Simulation summary

SiHCl<sub>3</sub> adsorbed on the Si-terminated Mo<sub>3</sub>Si(110) surface / detailed balance with unit sticking on r2SCAN+rVV10//rev-vdW-DF2 (remark: the same calculation in rev-vdW-DF2 missed its lab check on binding energies) / lg(k<sub>des</sub>/s⁻¹) at T = 200 °C 10.9 / lg(k<sub>des</sub>/s⁻¹) at T = 300 °C 11.7 / lg(k<sub>des</sub>/s⁻¹) at T = 400 °C 12.2
Ni/Si-terminated NiSi(111) with adsorbed CH<sub>2</sub>CCHCCH / detailed balance with unit sticking on optB88-vdW//rev-vdW-DF2 (remark: the same calculation in rev-vdW-DF2 missed its lab check on binding energies) / lg(k<sub>des</sub>/s⁻¹) at T = 200 °C -24.4 / lg(k<sub>des</sub>/s⁻¹) at T = 300 °C -16.6 / lg(k<sub>des</sub>/s⁻¹) at T = 400 °C -11.2
CH3CH2CH3 adsorbed on Si-terminated IrSi(011) (axes b < a < c) / detailed balance with unit sticking on r2SCAN+rVV10//rev-vdW-DF2 (remark: the same calculation in rev-vdW-DF2 missed its lab check on binding energies) / lg(k<sub>des</sub>/s⁻¹) at T = 200 °C 11.1 / lg(k<sub>des</sub>/s⁻¹) at T = 300 °C 11.7 / lg(k<sub>des</sub>/s⁻¹) at T = 400 °C 12.1
MoH2(EtCp)2 adsorbed on Mo(110) / detailed balance with unit sticking on r2SCAN+rVV10//rev-vdW-DF2 (remark: the same calculation in rev-vdW-DF2 missed its lab check on binding energies) / lg(k<sub>des</sub>/s⁻¹) at T = 200 °C -38.6 / lg(k<sub>des</sub>/s⁻¹) at T = 300 °C -28.7 / lg(k<sub>des</sub>/s⁻¹) at T = 400 °C -21.8
SiCl2 adsorbed on Rh(211) / detailed balance with unit sticking on RPBE//rev-vdW-DF2 (remark: the same calculation in rev-vdW-DF2 missed its lab check on binding energies; some starts fell apart, so it may be short-lived) / lg(k<sub>des</sub>/s⁻¹) at T = 200 °C -12.1 / lg(k<sub>des</sub>/s⁻¹) at T = 300 °C -7.1 / lg(k<sub>des</sub>/s⁻¹) at T = 400 °C -3.6
CH3I adsorbed on Si-terminated C49-TiSi2(021) (axes a < c < b) / detailed balance with unit sticking on rev-vdW-DF2 (remark: this method missed its lab check on binding energies) / lg(k<sub>des</sub>/s⁻¹) at T = 200 °C 10.0 / lg(k<sub>des</sub>/s⁻¹) at T = 300 °C 10.8 / lg(k<sub>des</sub>/s⁻¹) at T = 400 °C 11.4
CH<sub>2</sub>CH<sub>2</sub>CH<sub>2</sub>CH<sub>2</sub>CH<sub>2</sub>CH<sub>2</sub>CHCH ring adsorbed on Ru(0001) / detailed balance with unit sticking on rev-vdW-DF2 (remark: this method missed its lab check on binding energies) / lg(k<sub>des</sub>/s⁻¹) at T = 200 °C -2.1 / lg(k<sub>des</sub>/s⁻¹) at T = 300 °C 1.4 / lg(k<sub>des</sub>/s⁻¹) at T = 400 °C 3.9
Rh(acac)(CO)2 adsorbed on Al/Rh-terminated RhAl(110), acac: acetylacetonate / detailed balance with unit sticking on optB88-vdW//rev-vdW-DF2 (remark: the same calculation in rev-vdW-DF2 missed its lab check on binding energies) / lg(k<sub>des</sub>/s⁻¹) at T = 200 °C -8.5 / lg(k<sub>des</sub>/s⁻¹) at T = 300 °C -3.5 / lg(k<sub>des</sub>/s⁻¹) at T = 400 °C 0.0
SiClF<sub>3</sub> adsorbed on the Si-terminated Mo<sub>5</sub>Si<sub>3</sub>(110) surface / detailed balance with unit sticking on rev-vdW-DF2 (remark: this method missed its lab check on binding energies) / lg(k<sub>des</sub>/s⁻¹) at T = 200 °C 13.3 / lg(k<sub>des</sub>/s⁻¹) at T = 300 °C 13.6 / lg(k<sub>des</sub>/s⁻¹) at T = 400 °C 13.8
SiCl<sub>2</sub>I<sub>2</sub> adsorbed on Ni-terminated δ-Ni<sub>2</sub>Si(100) (axes b < a < c) / detailed balance with unit sticking on rev-vdW-DF2 (remark: this method missed its lab check on binding energies; some starts fell apart, so it may be short-lived) / lg(k<sub>des</sub>/s⁻¹) at T = 200 °C 0.2 / lg(k<sub>des</sub>/s⁻¹) at T = 300 °C 3.1 / lg(k<sub>des</sub>/s⁻¹) at T = 400 °C 5.2
Al/Co-terminated CoAl(110) with adsorbed NO / detailed balance with unit sticking on r2SCAN+rVV10//rev-vdW-DF2 (remark: the same calculation in rev-vdW-DF2 missed its lab check on binding energies; the slab's lower magnetic state isn't used) / lg(k<sub>des</sub>/s⁻¹) at T = 200 °C -11.8 / lg(k<sub>des</sub>/s⁻¹) at T = 300 °C -6.9 / lg(k<sub>des</sub>/s⁻¹) at T = 400 °C -3.4
CF3CHO adsorbed on Ir(111) / detailed balance with unit sticking on optB88-vdW//rev-vdW-DF2 (remark: the same calculation in rev-vdW-DF2 missed its lab check on binding energies) / lg(k<sub>des</sub>/s⁻¹) at T = 200 °C 6.9 / lg(k<sub>des</sub>/s⁻¹) at T = 300 °C 8.9 / lg(k<sub>des</sub>/s⁻¹) at T = 400 °C 10.2